At the AM05 level, TlPbIBr2 (Cmc21) shows a volume of 37.3 Å³ per atom.
At the r2SCAN level, RhNi2Cu2Al5 (P4mm) (-0.5% biaxial strain in the (001) plane) shows a volume of 12.5 Å³ per atom.
According to r2SCAN, Cs2CrClBr5 (I4mm) has a density of 4.176 g/cm³, a mean distance to the nearest neighbour of 2.715 Å, a lattice constant a of 7.223 Å, a lattice constant c of 11.47 Å and a mean distance from the Cr site to its 6 nearest neighbours of 2.473 Å.
At the PBEsol level, the Y-Ag-Zn compound Y4AgZn (P4/mmm) shows a density of states within about 0.2 eV of the Fermi level of 1.418 states/eV per atom.
According to HSE06, Sc4Sb2BiP (P-3m1) has a volume of 24.0 Å³ per atom.
According to r2SCAN, kyanite (Al2SiO5) (ε_biax = -2.4% in the (100) plane) has a longest distance from Al to its first shell of neighbours of 1.980 Å and a strain normal to the (100) plane of 1.305 %.
At the PBEsol level, the Sc-Rh-Ni compound Sc5RhNi4 (P4/mmm) shows a volume of 15.4 Å³ per atom.
According to PBEsol, the copper cadmium germanide Cu9Cd2Ge (P4/mmm) (remark: without LO-TO splitting) has a highest zone-center phonon of 225 cm⁻¹.
At the MS-PBEl level, the cobalt platinum titanium germanide Co2PtTiGe (Amm2) (external pressure of 6 GPa) shows a magnetic moment of 0.00 μB per atom.
At the r2SCAN0 level, the calcium scandium silver telluride Ca2ScAgTe4 (P2/m) shows a theoretical band gap of 1.76 eV.
At the PET-OMAD-S (machine-learned potential) level, the V-Ag compound V7Ag (Im-3m) shows a shear modulus (Hill average) of 50.24 GPa, a Young's modulus (Hill average) of 137.4 GPa, an elastic constant C11 of 235.9 GPa, an elastic constant C12 of 142.2 GPa, an elastic constant C44 of 52.64 GPa and a Poisson's ratio (Hill average) of 0.368.
According to r2SCAN, the Zr-Pt-Ni-Pd compound Zr4Pt2NiPd (Pm) ((001)-plane biaxial strain: +1.6%, cell clamped out of plane) has a density of states within about 0.2 eV of the Fermi level of 0.723 states/eV per atom, an energy relative to the unstrained cell of 10.55 meV/atom and a mean in-plane stress, positive in tension of 5.515 GPa.
According to rigid-ion Morse (force field), ordered Mg0.25Zn0.75O (Pmc21) ([010]–[001] shear strain: +1.5%) has an energy relative to the unstrained cell of 0.347 meV/atom and a shear stress of 0.631 GPa.
At the r2SCAN level, Y3LuS4Te2 (P-1) (P-1 order with 36% unlike pairs) shows a formation energy of -2.16 eV per atom.
According to PET-OMat-S (machine-learned potential), Hf2N2Se (P63/mmc) (-1.6% biaxial strain in the (0001) plane) has an energy relative to the unstrained cell of 8.317 meV/atom and a mean in-plane stress, positive in tension of -5.691 GPa.
At the vdW-DF-cx level, the Co-Ag compound CoAg8 (I4/mmm) (remark: doubtful: it includes the strain energy of another functional's geometry) shows a formation energy of 0.18 eV per atom.